Simulation summary

BN [F4̄3m, #216], Ti dopant on a B site (TiB), charge 0, spin 1/2, about D2d symmetry, nucleus: B with 4 N at 1.52 to 1.58 Å, 2.62 Å from the atom with the most spin, mean of 8 alike by hybrid DFT (HSE06) (remark: in a test radical the isotropic part was over 25% off the all-electron value) → smallest-magnitude principal value of the ¹¹B hyperfine tensor 10.2 MHz, intermediate-magnitude principal value of the ¹¹B hyperfine tensor 10.8 MHz, largest-magnitude principal value of the ¹¹B hyperfine tensor 14.7 MHz, core polarisation term of the ¹¹B isotropic HFCC -0.47 MHz